First-principles data

Q: What does WC give for NiRbBr3(10-10) surface (space group No. 194) (slab thickness = 6.3 Å) (remark: not the ground state)?
A: The magnetic moment is 0.40 μ_B/atom.

Task: estimate the DFT-PBEsol result for VZrSe4 (space group No. 4).
Answer: magnetic moment 0.17 μ_B/atom

Q: What does PBEsol+U give for the (100) surface of VAlO3 (space group P21/m) (14.7 Å film) (remark: not the ground state)?
A: The magnetic moment is 0.40 μ_B/atom.

Q: What does DFT-r2SCAN give for Ni3Co3PdMn (space group No. 6)?
A: The magnetic moment is 1.47 μ_B/atom.

Q: What does r2SCAN+rVV10 give for the (100) surface of LaCoNiP2 (space group I-4m2) (3.8 Å film)?
A: The magnetic moment is 0.00 μ_B/atom.

Q: What does r2SCAN+rVV10 give for the (100) surface of Ta4Cr (space group I4/m) (3.6 Å film)?
A: The magnetic moment is 0.69 μ_B/atom.

Task: estimate the DFT-HSE06 result for Cr2ScTe4(001) surface (space group No. 12) (slab thickness = 12.2 Å).
Answer: magnetic moment 1.00 μ_B/atom

Q: What does TM give for Cu8GdYb3 (space group No. 115) (remark: 4f moments left out)?
A: The magnetic moment is 0.62 μ_B/atom.

Q: What does r2SCAN+D3(BJ) give for CdVI4 (space group No. 12)?
A: The magnetic moment is 0.50 μ_B/atom.

Task: estimate the HLE16 result for the (001) surface of FeTi2O5 (space group Cmcm) (15.0 Å film).
Answer: magnetic moment 0.50 μ_B/atom

Q: What does r2SCAN+rVV10 give for Co3FeSc4(100) surface (space group No. 139) (slab thickness = 10.8 Å)?
A: The magnetic moment is 0.33 μ_B/atom.

Task: estimate the HISS result for Fe2PtPd (space group P4/mmm) (remark: doubtful: the run may have ended in a false, metastable or unconverged electronic or spin state).
Answer: magnetic moment 1.79 μ_B/atom

Task: estimate the DFT-r2SCAN result for CoFe3Mn2Sc2C2 (space group No. 69) (remark: doubtful).
Answer: magnetic moment 1.03 μ_B/atom

Task: estimate the DFT (LDA) result for Fe8Co2Si (space group C2/m).
Answer: magnetic moment 1.89 μ_B/atom

Q: What does MS-PBEl give for Co4CrMn7Ge4 (space group No. 215) (remark: doubtful)?
A: The magnetic moment is 0.69 μ_B/atom.

Task: estimate the DFT-HSE06 result for the (10-10) surface of Zr2Co3Al (space group P63/mmc) (4.4 Å film).
Answer: magnetic moment 0.98 μ_B/atom

Task: estimate the DFT-PBEsol result for a (110)-cut slab of ZnAu2Mn (with a thickness of about 9 Å).
Answer: magnetic moment 1.04 μ_B/atom

Task: estimate the DFT-PBEsol result for a (100)-cut slab of PtCo2Rh (approximately 7 Å thick, with Ni on the outermost Co sites).
Answer: magnetic moment 0.85 μ_B/atom

Q: What does DFT-HSE06 give for NiIr(10-10) surface (space group No. 166) (slab thickness = 3.8 Å)?
A: The magnetic moment is 1.03 μ_B/atom.

Task: estimate the WC result for a (101)-cut slab of Co2BaN2 (~8 Å thick, indexed on the ordered crystal's axes, outermost Co replaced by Zn).
Answer: magnetic moment 0.01 μ_B/atom

Task: estimate the DFT (LDA) result for ZnPdRhFe (space group No. 216).
Answer: magnetic moment 0.98 μ_B/atom

Q: What does TASK give for Ir4FeRu (space group No. 47)?
A: The magnetic moment is 0.48 μ_B/atom.

Task: estimate the DFT-HSE06 result for a (0001) film of TaRu3 (about 9 Å thick, with Co for the outermost Ru) (remark: doubtful: the cells may be in different spin or electronic states, so their differences needn't come from the stated change).
Answer: magnetic moment 0.65 μ_B/atom

Q: What does DFT-r2SCAN give for Al2CoTi(11-20) surface (space group No. 166) (slab thickness = 6.9 Å)?
A: The magnetic moment is 0.58 μ_B/atom.